Compound & Case & Functional & Remark & Result \\
\hline
hydroxylated α-Al2O3(0001), with 15.3 bridging OH per nm² & C atom (bonded to H, O and 2 C; C-O 1.41 Å, C-C 1.52 Å) of intact adsorbed Ti(OiPr)4, coverage 0.73 per nm² & PBEsol ΔSCF on r²SCAN+rVV10 geometries & not checked against measurements & core-level C 1s binding-energy shift (relative to C bonded to H, O and 2 C in gaseous Ti(OiPr)4) -0.17 eV \\
hydroxylated monoclinic ZrO2(-111), with 4.5 bridging OH per nm² & C atom (in C5HF6O2; bonded to O and 2 C; one of 2 alike) of reacted hexafluoroacetylacetone (enol) (split into C5HF6O2 (on Zr) and H (on O)), coverage 0.75 per nm² & r²SCAN ΔSCF on r²SCAN+rVV10 geometries & not checked against measurements; other products may be lower; less sure, as electrons probably drifted into a level that the hole pulls down & core-level C 1s binding-energy shift (relative to C bonded to O and 2 C in gaseous Hhfac, a mean over 2 such atoms) -1.68 eV; final-state (screening) part of the C 1s shift (relative to C bonded to O and 2 C in gaseous Hhfac, a mean over 2 such atoms) -1.48 eV \\
bare monoclinic HfO2(-111) & C atom (in C3H9Si; bonded to 3 H and Si; one of 3 alike) of reacted SiMe3F (split into C3H9Si (on O) and F (on Hf)), coverage 0.76 per nm² & PBEsol ΔSCF on r²SCAN+rVV10 geometries & not checked against measurements; other products may be lower & core-level C 1s binding-energy shift (relative to C bonded to 3 H and Si in gaseous SiMe3F) -0.89 eV \\
OH-terminated α-cristobalite SiO2(101) bearing 4.9 single Si–OH groups per square nanometer & C atom (in C6H16HfN2; bonded to 3 H and N; one of 2 alike) of the adsorbed product of the step O-H* + O-Hf(NEtMe)3* → (O)2Hf(NEtMe)2* + HNEtMe (earlier: Hf(NEtMe)4 binds at O-H and loses NEtMe as HNEtMe), surface concentration Γ = 0.61 nm⁻² & r²SCAN ΔSCF on r²SCAN+rVV10 geometries & not checked against measurements; the product may have lower forms & C 1s core-level shift (CLS) vs. C bonded to 3 H and N in gas-phase TEMAH, averaged over 4 such atoms 0.42 eV; ground-state (initial-state) contribution to the C 1s binding-energy shift relative to C bonded to 3 H and N in gaseous Hf(NEtMe)4, averaged over 4 such atoms 0.74 eV; final-state relaxation contribution to the C 1s BE shift with respect to C bonded to 3 H and N in the gas-phase tetrakis(ethylmethylamido)hafnium molecule, averaged over 4 such atoms -0.32 eV \\